Computed values

With DD-PBE0, we obtain for interstitial H in non-crystalline Ga-Sn oxide of metal ratio Ga:Sn = 1:1 (remark: a learned potential made the glass; not checked against measurements) a standard deviation among sites of the lowest single-hop oxygen-to-oxygen proton hopping barrier, charge state +1 of 0.27 eV.
Calculations on V_O in a-In-Ga-Zn-O (In:Ga:Zn = 1:3:6) with DD-PBE0 (remark: a learned potential made the glass; not checked against measurements) yield a σ over sites of the lowest single-hop barrier for vacancy migration, charge +2 of 0.27 eV.
With hybrid DFT (HSE06), we obtain for low-density a-InGaZnO$_4$ (5.24 g/cm³) with interstitial O (remark: a learned potential made the glass; not checked against measurements; it may sooner change its charge at some sites; a lower hop is often missed; the sites that gave a value needn't be typical) a standard deviation over sites of the lowest single-hop barrier (charge -2, the spare oxide ion moves on) of 0.41 eV.
Calculations on interstitial Cl in non-crystalline In-Zn oxide of metal ratio In:Zn = 1:2 with DFT (r2SCAN) (remark: a learned potential made the glass; not checked against measurements; a lower hop is often missed; one hop doesn't show how mobile it is; the sites that gave a value needn't be typical) yield a spread (standard deviation) across sites of the lowest one-hop diffusion barrier of Cl, charge -1 of 0.24 eV.
Calculations on interstitial Cl in amorphous In-Ga-Zn oxide (In:Ga:Zn = 1:1:4) with hybrid DFT (HSE06) (remark: a learned potential made the glass; not checked against measurements; a lower hop is often missed; one hop doesn't show how mobile it is) yield a spread (standard deviation) across sites of the lowest one-hop diffusion barrier of Cl, charge -1 of 0.68 eV.
With DD-PBE0, we obtain for interstitial H in amorphous In-W-Zn oxide (In:W:Zn = 3:1:2) (remark: a learned potential made the glass; not checked against measurements) a standard deviation among sites of the lowest single-hop oxygen-to-oxygen proton hopping barrier, charge state +1 of 0.29 eV and a σ$_{sites}$ of the minimum single-hop barrier for H moving from a metal to a hydroxyl, q = -1 of 0.28 eV.
With HSE06 (relaxed in HSE06), we obtain for interstitial Cl in amorphous In-Zn oxide (In:Zn = 5:1) (remark: a learned potential made the glass; not checked against measurements; a lower hop is often missed; one hop doesn't show how mobile it is) a spread (standard deviation) across sites of the lowest one-hop diffusion barrier of Cl, charge -1 of 0.74 eV.
Calculations on interstitial F in non-crystalline In-Zn oxide of metal ratio In:Zn = 1:1 with HISS (remark: a learned potential made the glass; not checked against measurements; a lower hop is often missed; one hop doesn't show how mobile it is) yield a spread (standard deviation) across sites of the lowest one-hop diffusion barrier of F, charge -1 of 0.49 eV.